r²SCAN gives a (001) slab of PdAs$_2$ (palladium diarsenide) in Pa-3, No. 205 (9.1 Å film) a workfunction of 5.0 eV.
GGA-PBEsol gives a (001) slab of CoNi$_2$PtSi$_4$ in P2$_1$/m, No. 11 (7.7 Å film) a workfunction of 5.1 eV.
LDA gives a freestanding sheet of Se$_4$SnZr in P2/m, No. 10 (1 layer) a workfunction of 6.1 eV.
GGA-PBE predicts that a (100) slab of GeSi$_3$TiV in C2, No. 5 (6.2 Å film) has a workfunction of 4.1 eV.
GGA-PBE gives a (100) slab of C$_6$Nb$_3$Ta$_2$W in C2/m, No. 12 (4.7 Å film) a workfunction of 4.2 eV.
r²SCAN gives the (11-20) surface of NbMoCN in P3m1 (7.3 Å film) a workfunction of 3.7 eV.
GGA-PBEsol predicts that a (10-10) film of PtTe2 (about 10 Å thick) has a workfunction of 4.9 eV.
r²SCAN predicts that a (110) slab of GeRu in Pm-3m, No. 221 (17.0 Å film) has a workfunction of 4.8 eV.
GGA-PBEsol predicts that a (001) slab of NiPdSi$_2$ in P2$_1$, No. 4 (9.3 Å film) has a workfunction of 4.6 eV.
GGA-PBEsol gives a (100) slab of CGeSi$_2$ in Pmn2$_1$, No. 31 (5.1 Å film) a workfunction of 4.9 eV.
GGA-PBE gives the (001) surface of MgPb in Pmma (21.4 Å film) a workfunction of 4.0 eV.
r²SCAN predicts that the (0001) surface of InAl3 in P63/mmc (12.8 Å film) has a workfunction of 4.0 eV.
RPBE predicts that a sheet of ZrSnTe4 in P2/m (1 layer) has a workfunction of 4.9 eV.
LDA predicts that a slab cut parallel to the (001) plane of RuSiTi (about 7 Å thick (on the ordered crystal's own axes), with Pt for the outermost Si) has a workfunction of 4.6 eV.
AM05 gives a (10-10) slab of epsilon-tantalum(III) nitride in P-62m, No. 189 (7.5 Å film) a workfunction of 3.9 eV. In experiments on TaN (phase not stated), the work function is 4.3 eV (film, approximate, gate metal).
HSE gives a (001) slab of naquite (iron monosilicide) (4.4 Å film) (remark: doubtful) a workfunction of 4.1 eV.
r²SCAN gives a (010) slab of CoTe$_2$ (cobalt ditelluride) in Pnnm, No. 58 (15.5 Å film) a workfunction of 4.8 eV.
GGA-PBE gives the (100) surface of AuCu2Sn in Ama2 (8.7 Å film) a workfunction of 4.5 eV.
optB88-vdW predicts that a (100) slab of C49 titanium disilicide (5.3 Å film) has a workfunction of 4.5 eV. In experiments on TiSi2 (Fddd), the work function is 3.95 eV.
rev-vdW-DF2 gives a freestanding sheet of HfSeTe in P3m1, No. 156 (2 layers) (remark: doubtful) a workfunction of 5.1 eV.
GGA-PBE predicts that a (010) slab of Pb$_3$S$_5$Sn$_2$ in C2/m, No. 12 (6.3 Å film) has a workfunction of 3.9 eV.
GGA-PBE gives a (001) film of WMo2 (about 13 Å thick ({110} on the underlying cubic axes), with Ru for the outermost Mo) a workfunction of 4.6 eV.
GGA-PBE gives the (110) surface of HfTiRuCu in P4mm (6.6 Å film) a workfunction of 3.8 eV.
GGA-PBE predicts that a slab cut parallel to the (100) plane of Co$_5$Fe$_2$ (about 8 Å thick ({310} on the underlying cubic axes)) has a workfunction of 4.3 eV.